HSE06-D3(BJ)//r²SCAN+rVV10 predicts that tetrakis(dimethylamido)hafnium adsorbed on a full inhibitor layer of pinacolborane (bound by HBpin + H* → BC6H12O2* + H2; 3.3 per nm²), less one molecule per cell, on a-HfO2 (6.7 OH/nm²) (1.19 nm² cell) (remark: not checked against measurements; one patch of a glass that a learned potential made) has an energy change on adsorption of the intact molecule (negative if bound) of -0.98 eV.
rev-vdW-DF2//r²SCAN+rVV10 predicts that SiH3(NSi2H6) adsorbed on a full inhibitor layer of aniline (bound by aniline → C6H6N* + ½ H2; 5.4 per nm²), less one molecule per cell, on bare (111) face of copper (1.48 nm² cell) (remark: not checked against measurements) has an energy change on adsorption of the intact molecule (negative if bound) of -0.32 eV.
optB88-vdW//r²SCAN+rVV10 gives H2 adsorbed on a full inhibitor layer of acetic acid (bound by AcOH → C2H3O2* + ½ H2; 5.6 per nm²) on TiN(100) (clean surface) (1.78 nm² cell) (remark: r2SCAN+rVV10 missed its lab check on layers' densities and losses) an energy change on adsorption of the intact molecule (negative if bound) of -0.13 eV.
rev-vdW-DF2//r²SCAN+rVV10 predicts that bis(ethylbenzene)molybdenum adsorbed on alpha-cristobalite SiO2(101) with 4.9 surface Si-H sites/nm² (1.63 nm² cell) (remark: not checked against measurements) has an energy change on adsorption of the intact molecule (negative if bound) of -0.54 eV.